First-principles data

rhombohedral Ba4Se3Cl2 (space group R-3m) by r²SCAN → total magnetic moment per atom 0.00 μB/atom
orthorhombic TiPt2 (space group Immm) by r²SCAN → total magnetic moment per atom 0.00 μB/atom
rhombohedral phosphorus sesquisulfide (space group R3m) by r2SCAN+rVV10 → total magnetic moment per atom 0.00 μB/atom
W3MoSi8 (space group C222) by r²SCAN → total magnetic moment per atom 0.00 μB/atom
hexagonal Ba2RhNbO6 (space group P-6m2) by r²SCAN → total magnetic moment per atom 0.00 μB/atom
monoclinic Rb2CuInBr6 (space group P2_1) by HSEsol → total magnetic moment per atom 0.00 μB/atom
monoclinic BaYAlSe4 (space group P2_1) by r2SCAN+rVV10 → total magnetic moment per atom 0.00 μB/atom
monoclinic CuMnGa2O5 (space group C2/m) by r2SCAN+U → total magnetic moment per atom 0.00 μB/atom